Task: estimate the B3LYP-D4/C-PCM with 12 explicit outer waters result for aqueous [AuCl3(H2O)] (square planar, singlet).
Answer: mean Au–Cl bond distance 2.315 angstrom, mean Au–O(H2O) bond length 2.059 angstrom, H-bond count with outer waters (solute as donor) 2 and number of HOH···solute hydrogen bonds from the outer waters 1